Relaxed structures from a DFT study of SiH(CH3)3 adsorbed on Ru(0001) precovered with 2.5 acac per nm²

They can include metastable forms and reference structures, such as a clean host or a free molecule. Learned potentials proposed many of the starting structures, and made any amorphous part.

A slab (C23H38O8Ru100Si), relaxed in rev-vdW-DF2 with the first 50 atoms held:
170
Lattice="13.5531 0 0 -6.7765 11.7373 0 0 0 27.5" pbc="T T F"
Ru 0 1.565 6
Ru 2.711 1.565 6
Ru 5.421 1.565 6
Ru 8.132 1.565 6
Ru 10.842 1.565 6
Ru -1.355 3.912 6
Ru 1.355 3.912 6
Ru 4.066 3.912 6
Ru 6.777 3.912 6
Ru 9.487 3.912 6
Ru -2.711 6.26 6
Ru 0 6.26 6
Ru 2.711 6.26 6
Ru 5.421 6.26 6
Ru 8.132 6.26 6
Ru -4.066 8.607 6
Ru -1.355 8.607 6
Ru 1.355 8.607 6
Ru 4.066 8.607 6
Ru 6.776 8.607 6
Ru -5.421 10.955 6
Ru -2.711 10.955 6
Ru 0 10.955 6
Ru 2.711 10.955 6
Ru 5.421 10.955 6
Ru 1.355 0.782 8.138
Ru 4.066 0.782 8.138
Ru 6.777 0.782 8.138
Ru 9.487 0.782 8.138
Ru 12.198 0.782 8.138
Ru 0 3.13 8.138
Ru 2.711 3.13 8.138
Ru 5.421 3.13 8.138
Ru 8.132 3.13 8.138
Ru 10.843 3.13 8.138
Ru -1.355 5.477 8.138
Ru 1.355 5.477 8.138
Ru 4.066 5.477 8.138
Ru 6.777 5.477 8.138
Ru 9.487 5.477 8.138
Ru -2.711 7.825 8.138
Ru 0 7.825 8.138
Ru 2.711 7.825 8.138
Ru 5.421 7.825 8.138
Ru 8.132 7.825 8.138
Ru -4.066 10.172 8.138
Ru -1.355 10.172 8.138
Ru 1.355 10.172 8.138
Ru 4.066 10.172 8.138
Ru 6.777 10.172 8.138
Ru 0.014 1.572 10.274
Ru 2.712 1.559 10.259
Ru 5.434 1.564 10.285
Ru 8.126 1.566 10.253
Ru 10.851 1.573 10.256
Ru -1.356 3.914 10.324
Ru 1.34 3.902 10.277
Ru 4.063 3.905 10.276
Ru 6.758 3.916 10.257
Ru 9.487 3.91 10.264
Ru -2.707 6.263 10.279
Ru -0.009 6.26 10.288
Ru 2.716 6.259 10.28
Ru 5.414 6.266 10.271
Ru 8.12 6.272 10.261
Ru -4.064 8.612 10.286
Ru -1.363 8.609 10.278
Ru 1.358 8.6 10.287
Ru 4.068 8.596 10.278
Ru 6.771 8.606 10.289
Ru -5.412 10.948 10.255
Ru 2.7 10.948 10.259
Ru -2.72 10.961 10.268
Ru 0.007 10.956 10.277
Ru 5.43 10.956 10.268
Ru 4.094 0.797 12.312
Ru 9.513 0.79 12.325
Ru 12.177 0.772 12.29
Ru 2.747 3.092 12.3
Ru 5.417 3.111 12.313
Ru 8.161 3.179 12.333
Ru 4.084 5.431 12.343
Ru 6.817 5.476 12.303
Ru 9.435 5.5 12.303
Ru -0.001 7.836 12.341
Ru 2.744 7.812 12.338
Ru 8.129 7.823 12.317
Ru -1.378 10.2 12.313
Ru 4.099 10.209 12.324
Ru 6.786 10.181 12.301
Ru 1.337 0.786 12.444
Ru 6.785 0.783 12.433
Ru 0.004 3.075 12.386
Ru 10.759 3.119 12.367
Ru 1.369 5.44 12.355
Ru -1.392 5.474 12.406
Ru -2.726 7.836 12.365
Ru -4.071 10.204 12.385
Ru 1.357 10.186 12.353
Ru 5.468 7.808 12.473
O 9.239 2.821 14.094
H 2.008 5.552 14.134
C 9.093 1.432 14.346
O 3.093 7.795 14.343
C 1.168 1.658 14.431
O 0.184 2.587 14.398
O 0.016 7.643 14.374
C 4.352 8.234 14.414
O 1.273 10.429 14.375
H 3.875 10.39 14.368
C 0.746 0.223 14.452
C 7.648 1.062 14.497
O 4.348 5.24 14.46
C -0.107 6.339 14.457
O -2.746 7.687 14.464
O -4.242 10.359 14.516
C -1.396 5.692 14.607
C 0.43 11.445 14.566
C 5.476 7.335 14.673
H -1.363 10.208 14.723
H 13.243 0.159 14.762
H 2.828 3.019 14.84
C -2.621 6.437 14.75
C 1.106 5.556 14.859
H 7.007 1.812 14.983
H -1.387 4.686 15.036
C 5.262 5.948 14.993
C 4.463 9.633 14.963
H 0.874 4.527 15.149
H 5.5 9.97 15.069
C -5.18 10.953 15.105
H 3.164 1.315 15.242
C 2.381 2.087 15.234
H 8.838 6.226 15.175
H 6.334 7.795 15.171
C -0.866 11.06 15.24
H 5.209 0.164 15.306
H 11.056 1.243 15.254
H 9.768 4.692 15.364
C 9.998 1.045 15.498
H 6.828 4.599 15.508
C 9.793 5.784 15.492
H 1.618 6.117 15.658
H 3.089 11.73 15.766
H 3.95 9.661 15.942
C 6.115 5.266 16.027
H 2.065 2.298 16.275
H -0.637 10.685 16.254
H 9.731 1.657 16.381
H 9.937 6.008 16.566
C -5.417 10.624 16.552
H 5.473 4.631 16.654
H 6.676 5.971 16.651
H 3.047 7.33 16.723
H -0.194 7.878 16.744
H 7.084 10.339 16.713
H -4.756 9.81 16.873
H 1.752 10.138 16.881
H -5.24 11.517 17.174
C 2.978 7.235 17.819
C -0.107 7.655 17.819
H -0.232 6.57 17.962
C 1.788 10.06 17.98
H 2.861 6.168 18.064
H 3.933 7.574 18.252
H -0.94 8.158 18.336
H 2.756 10.455 18.325
H 0.999 10.708 18.393
Si 1.545 8.264 18.479
H 1.544 8.158 19.977

A slab (C23H38O8Ru100Si), relaxed in rev-vdW-DF2 with the first 50 atoms held:
170
Lattice="13.5531 0 0 -6.7765 11.7373 0 0 0 27.5" pbc="T T F"
Ru 0 1.565 6
Ru 2.711 1.565 6
Ru 5.421 1.565 6
Ru 8.132 1.565 6
Ru 10.842 1.565 6
Ru -1.355 3.912 6
Ru 1.355 3.912 6
Ru 4.066 3.912 6
Ru 6.777 3.912 6
Ru 9.487 3.912 6
Ru -2.711 6.26 6
Ru 0 6.26 6
Ru 2.711 6.26 6
Ru 5.421 6.26 6
Ru 8.132 6.26 6
Ru -4.066 8.607 6
Ru -1.355 8.607 6
Ru 1.355 8.607 6
Ru 4.066 8.607 6
Ru 6.776 8.607 6
Ru -5.421 10.955 6
Ru -2.711 10.955 6
Ru 0 10.955 6
Ru 2.711 10.955 6
Ru 5.421 10.955 6
Ru 1.355 0.782 8.138
Ru 4.066 0.782 8.138
Ru 6.777 0.782 8.138
Ru 9.487 0.782 8.138
Ru 12.198 0.782 8.138
Ru 0 3.13 8.138
Ru 2.711 3.13 8.138
Ru 5.421 3.13 8.138
Ru 8.132 3.13 8.138
Ru 10.843 3.13 8.138
Ru -1.355 5.477 8.138
Ru 1.355 5.477 8.138
Ru 4.066 5.477 8.138
Ru 6.777 5.477 8.138
Ru 9.487 5.477 8.138
Ru -2.711 7.825 8.138
Ru 0 7.825 8.138
Ru 2.711 7.825 8.138
Ru 5.421 7.825 8.138
Ru 8.132 7.825 8.138
Ru -4.066 10.172 8.138
Ru -1.355 10.172 8.138
Ru 1.355 10.172 8.138
Ru 4.066 10.172 8.138
Ru 6.777 10.172 8.138
Ru 0.014 1.572 10.273
Ru 2.713 1.559 10.258
Ru 5.432 1.563 10.283
Ru 8.125 1.568 10.256
Ru 10.852 1.572 10.254
Ru -1.358 3.913 10.322
Ru 1.34 3.902 10.278
Ru 4.063 3.905 10.276
Ru 6.762 3.916 10.253
Ru 9.486 3.907 10.27
Ru -2.709 6.263 10.285
Ru -0.008 6.259 10.288
Ru 2.717 6.258 10.282
Ru 5.415 6.262 10.273
Ru 8.118 6.271 10.268
Ru -4.062 8.612 10.281
Ru -1.36 8.607 10.276
Ru 1.359 8.598 10.285
Ru 4.068 8.596 10.278
Ru 6.772 8.606 10.288
Ru -5.412 10.949 10.254
Ru 2.7 10.949 10.26
Ru -2.72 10.962 10.268
Ru 0.007 10.955 10.275
Ru 5.431 10.957 10.266
Ru 4.094 0.795 12.312
Ru 9.509 0.782 12.324
Ru 12.176 0.775 12.29
Ru 2.747 3.092 12.3
Ru 5.417 3.11 12.312
Ru 8.154 3.159 12.331
Ru 4.085 5.43 12.344
Ru 6.796 5.466 12.3
Ru 0.003 7.836 12.343
Ru 2.743 7.811 12.338
Ru 8.121 7.846 12.311
Ru -1.378 10.197 12.312
Ru 1.358 10.181 12.347
Ru 4.103 10.207 12.324
Ru 6.79 10.181 12.3
Ru 1.336 0.788 12.443
Ru 6.78 0.778 12.426
Ru 0.004 3.076 12.387
Ru 10.767 3.106 12.362
Ru 1.372 5.441 12.357
Ru -1.37 5.472 12.396
Ru 9.44 5.498 12.352
Ru -2.722 7.848 12.353
Ru -4.071 10.204 12.385
Ru 5.467 7.808 12.458
O 9.202 2.776 14.1
H 2.015 5.542 14.138
H 8.844 5.641 14.262
O 3.091 7.789 14.347
H 3.85 10.406 14.317
C 9.056 1.391 14.351
C 1.178 1.664 14.431
O 0.202 2.603 14.401
O -2.748 7.663 14.419
O 0.014 7.652 14.383
C 4.341 8.244 14.414
O 1.281 10.398 14.37
C 0.743 0.232 14.45
C 7.612 1.017 14.496
O 4.372 5.253 14.463
C -0.088 6.352 14.486
O -4.252 10.359 14.52
C -1.361 5.676 14.584
C -2.625 6.37 14.556
C 0.421 11.392 14.572
C 5.477 7.365 14.669
H -1.359 10.13 14.709
H 13.24 0.178 14.762
H 2.848 3.012 14.841
C 1.134 5.585 14.886
C 4.444 9.657 14.923
H 6.966 1.756 14.992
H -1.354 4.666 15
C 9.71 5.626 15.014
C 5.31 5.966 14.956
H 5.478 10 15.033
C -5.193 10.954 15.104
H 3.172 1.304 15.24
C 2.394 2.082 15.235
H 0.909 4.565 15.214
H 6.336 7.837 15.153
C -0.866 10.976 15.24
H 5.2 0.07 15.336
H 11.012 1.168 15.278
H 9.891 4.583 15.294
H 6.867 4.564 15.372
C 9.948 1 15.513
H 1.666 6.176 15.648
H 9.26 6.198 15.843
H 3.009 11.691 15.794
C 6.228 5.276 15.927
H 3.922 9.71 15.895
H -0.62 10.572 16.24
H 2.081 2.294 16.277
H 9.688 1.634 16.384
H 1.764 8.457 16.356
H 6.86 5.976 16.487
C -5.449 10.616 16.546
H 5.62 4.68 16.625
H 7.067 10.264 16.677
H -4.752 9.84 16.886
H 3.245 5.528 17.033
H -5.346 11.517 17.172
C 1.764 8.575 17.451
H 4.496 8.179 17.717
H 1.794 9.656 17.666
H 0.803 8.193 17.832
C 3.112 5.831 18.082
Si 3.192 7.701 18.299
H 2.141 5.439 18.424
H 3.898 5.34 18.677
C 3.199 8.11 20.136
H 3.277 9.195 20.302
H 2.27 7.766 20.616
H 4.042 7.629 20.654

A slab (C23H38O8Ru100Si), relaxed in rev-vdW-DF2 with the first 50 atoms held:
170
Lattice="13.5531 0 0 -6.7765 11.7373 0 0 0 27.5" pbc="T T F"
Ru 0 1.565 6
Ru 2.711 1.565 6
Ru 5.421 1.565 6
Ru 8.132 1.565 6
Ru 10.842 1.565 6
Ru -1.355 3.912 6
Ru 1.355 3.912 6
Ru 4.066 3.912 6
Ru 6.777 3.912 6
Ru 9.487 3.912 6
Ru -2.711 6.26 6
Ru 0 6.26 6
Ru 2.711 6.26 6
Ru 5.421 6.26 6
Ru 8.132 6.26 6
Ru -4.066 8.607 6
Ru -1.355 8.607 6
Ru 1.355 8.607 6
Ru 4.066 8.607 6
Ru 6.776 8.607 6
Ru -5.421 10.955 6
Ru -2.711 10.955 6
Ru 0 10.955 6
Ru 2.711 10.955 6
Ru 5.421 10.955 6
Ru 1.355 0.782 8.138
Ru 4.066 0.782 8.138
Ru 6.777 0.782 8.138
Ru 9.487 0.782 8.138
Ru 12.198 0.782 8.138
Ru 0 3.13 8.138
Ru 2.711 3.13 8.138
Ru 5.421 3.13 8.138
Ru 8.132 3.13 8.138
Ru 10.843 3.13 8.138
Ru -1.355 5.477 8.138
Ru 1.355 5.477 8.138
Ru 4.066 5.477 8.138
Ru 6.777 5.477 8.138
Ru 9.487 5.477 8.138
Ru -2.711 7.825 8.138
Ru 0 7.825 8.138
Ru 2.711 7.825 8.138
Ru 5.421 7.825 8.138
Ru 8.132 7.825 8.138
Ru -4.066 10.172 8.138
Ru -1.355 10.172 8.138
Ru 1.355 10.172 8.138
Ru 4.066 10.172 8.138
Ru 6.777 10.172 8.138
Ru 0.014 1.572 10.274
Ru 2.712 1.56 10.259
Ru 5.433 1.565 10.285
Ru 8.126 1.566 10.253
Ru 10.852 1.573 10.256
Ru -1.355 3.914 10.324
Ru 1.34 3.903 10.278
Ru 4.063 3.906 10.276
Ru 6.758 3.916 10.257
Ru 9.488 3.91 10.264
Ru -2.707 6.263 10.28
Ru -0.008 6.26 10.289
Ru 2.716 6.257 10.28
Ru 5.414 6.265 10.272
Ru 8.121 6.272 10.261
Ru -4.064 8.613 10.285
Ru -1.363 8.609 10.277
Ru 1.357 8.6 10.287
Ru 4.068 8.597 10.279
Ru 6.771 8.606 10.289
Ru -5.412 10.948 10.254
Ru 2.699 10.948 10.259
Ru -2.72 10.961 10.269
Ru 0.006 10.956 10.277
Ru 5.431 10.957 10.267
Ru 4.095 0.796 12.313
Ru 9.512 0.79 12.323
Ru 12.178 0.774 12.29
Ru 2.748 3.094 12.301
Ru 5.417 3.112 12.314
Ru 8.162 3.179 12.334
Ru 4.085 5.433 12.345
Ru 6.818 5.475 12.302
Ru 9.435 5.5 12.304
Ru -0.002 7.837 12.34
Ru 2.739 7.811 12.335
Ru 8.129 7.823 12.316
Ru -1.378 10.2 12.312
Ru 4.101 10.208 12.327
Ru 6.789 10.182 12.301
Ru 1.339 0.788 12.444
Ru 6.782 0.783 12.435
Ru 0.004 3.075 12.386
Ru 10.76 3.118 12.368
Ru 1.37 5.439 12.355
Ru -1.391 5.474 12.408
Ru -2.725 7.838 12.365
Ru -4.069 10.204 12.385
Ru 1.352 10.188 12.354
Ru 5.467 7.808 12.463
O 9.248 2.819 14.092
H 2.003 5.55 14.149
C 9.097 1.429 14.344
O 3.072 7.798 14.342
H 3.836 10.424 14.311
C 0.739 0.22 14.448
C 1.168 1.654 14.43
O 0.186 2.587 14.398
O 0.017 7.642 14.373
C 4.321 8.256 14.406
O 1.263 10.431 14.374
C 7.65 1.066 14.492
O 4.353 5.265 14.464
C -0.106 6.34 14.467
O -2.74 7.693 14.463
O -4.246 10.359 14.516
C -1.395 5.695 14.611
C 0.431 11.45 14.579
C -2.621 6.439 14.742
C 5.456 7.376 14.671
H 13.237 0.162 14.76
H -1.362 10.226 14.796
H 2.826 3.011 14.851
C 1.107 5.559 14.876
C 4.414 9.666 14.925
H 7.014 1.819 14.981
H -1.391 4.687 15.037
C 5.267 5.984 14.985
H 8.834 6.232 15.142
H 5.444 10.009 15.064
C -5.192 10.945 15.101
H 3.159 1.305 15.247
C 2.377 2.078 15.24
H 0.873 4.53 15.167
H 6.31 7.848 15.164
H 11.053 1.195 15.266
H 9.758 4.695 15.338
C -0.851 11.081 15.286
H 5.231 0.191 15.352
C 9.988 1.038 15.507
H 6.832 4.623 15.472
C 9.784 5.787 15.469
H 1.616 6.123 15.675
H 3.04 11.734 15.799
H 3.858 9.716 15.88
C 6.145 5.308 16.001
H 2.058 2.284 16.282
H -0.594 10.731 16.303
H 9.737 1.679 16.374
H 9.915 6.01 16.546
C -5.444 10.602 16.541
H 6.732 6.016 16.598
H 0.177 8.209 16.616
H 5.514 4.691 16.659
H 3.236 7.329 16.737
H 7.068 10.264 16.677
H -4.754 9.816 16.872
H -5.326 11.499 17.172
H 2.243 10.085 17.649
C 0.238 8.187 17.715
C 3.251 7.518 17.821
H 0.041 7.156 18.054
H 4.258 7.873 18.094
H -0.566 8.826 18.113
H 3.084 6.559 18.338
Si 1.925 8.767 18.297
C 1.942 9.02 20.163
H 2.927 9.365 20.512
H 1.197 9.769 20.471
H 1.71 8.081 20.69
